DFT results

1. Co at the interface of a Σ13 (510)[001] symmetric tilt bicrystal of fcc Cu, substituting for Cu, 1.02 solute atoms per nm²: GGA-PBEsol magnetic moment of the Co solute 1.68 μB